When monoclinic Cs3La2NpSe6 (C2/m) is calculated with r2SCAN+rVV10, the average volume per atom is 35.2 A^3/atom.
We ran r2SCAN+U+rVV10 shifted to the HSE06 gap on rhombohedral RbMnBr2Cl (R-3m) and found that its static index of refraction (electronic only) is 1.81, its ion-clamped dielectric constant is 3.27, its index of refraction at 589 nm is 1.85, its birefringence in the long-wavelength limit is 0.009, its Δn at 589 nm is 0.009 and its Abbe value is 32.